Calculated properties

compound; system; functional; remark; result
OH-terminated anatase TiO2(001) (4.7 terminal OH nm⁻²); "S atom (in SH; bonded to H, and to Ti of the surface; accepting an H bond from O) of the adsorbed product of the step OH* + H2S → SH* + H2O, surface coverage 0.78 nm⁻²"; HSE06 ΔSCF on r2SCAN+rVV10 geometries; "not checked against measurements; the real surface's full reconstruction is left out; the product may have lower forms"; core-level S 2p3/2 binding-energy shift (relative to S bonded to 2 H in gaseous H2S) -2.70 eV
gas-phase dissociative electron attachment e⁻ + Sb(tBu)Cl2 → Sb(tBu)Cl + Cl⁻; -; PBE0-D3(BJ)//ωB97X-D3(BJ); not checked against measurements; thermochemical threshold energy at 0 K -0.03 eV